Simulation summary

compound  symmetry  system  functional  remark  result  observed
NiP2Se7  C2/c  -  r²SCAN+rVV10  -  cell volume per atom 30 Å³/atom  -
ZnFeAl2Te6  P1  -  r²SCAN+rVV10  -  density 5.26 g/cm^3; energy above the convex hull of competing phases 103 meV/atom; cohesion energy 3.23 eV/atom  -
rock-salt YS  Fm-3m  -  r2SCAN  -  net magnetization 0.0 μ_B/atom  -
MnInAl2  P4/nmm  -  r2SCAN  -  density 5.07 g/cm^3; cohesion energy 3.26 eV/atom; density of states at the Fermi level 0.403 per eV per atom  -
GaTiTaO6  P-421m  (110)-oriented surface  r2SCAN  -  E_vac − E_VBM 7.9 eV  -
Sn7NbS12  Pm  -  r2SCAN  the magnetic order is undecided  net magnetization 0.1 μ_B/atom  -
BBi  R-3m  -  r²SCAN+rVV10  -  net magnetization 0.0 μ_B/atom  -
FeSc2TaS6  P31m  -  r²SCAN+rVV10  -  largest atomic magnetic moment 3.03 μB; saturation magnetic polarisation Js 0.00 T; abs(P(EF)) 0.00 %; energy advantage of parallel spin alignment over the best alternative arrangement -17 meV per magnetic atom  -
B19 WIr  -  (001)-oriented surface  r2SCAN  -  work function Φ 5.1 eV  -
olivine MgFeSiO4  -  -  PBEsol+DMFT at 600 K, paramagnetic  -  largest equal-time local moment along one axis in DMFT 3.90 μB; maximum persistent local magnetic moment along one axis in the paramagnetic state (DMFT) 3.88 μB; paramagnetic bandgap Eg calculated with DMFT 3.9 eV  -
InSb (indium antimonide)  P-3m1  -  r²SCAN+rVV10  -  shear modulus G 20 GPa; Young's modulus E 53 GPa  InSb (zincblende, F-43m): shear modulus = 24.2 GPa (isotropic polycrystal average), Young's modulus = 61.9 GPa (isotropic polycrystal average)
Ba3Zn3Bi4  C2/c  -  r2SCAN  -  density 7.03 g/cm^3; energy above the convex hull of competing phases 18 meV/atom; cohesion energy 2.67 eV/atom  -
YMnScGaO6  P31m  -  r2SCAN  -  formation enthalpy -3.0 eV/atom  -
Sr2ScO3  Immm  -  r²SCANh  -  net magnetization 0.0 μ_B/atom  -
SrCaGe2O6  Pmc21  -  r2SCAN  -  formation enthalpy -2.4 eV/atom  -
LiMg2CoMn2O8  P43212  element: Li  r²SCAN+U  -  mean binding energy Eb of the Li atoms 4.78 eV; average voltage for full Li extraction 4.78 V; (V_filled − V_empty)/V_empty for Li insertion -0.3 %; E_hull of the fully Li-depleted phase (that phase excluded from the hull) 95 meV/atom; largest linear strain after removal of all lithium 0.3 %  -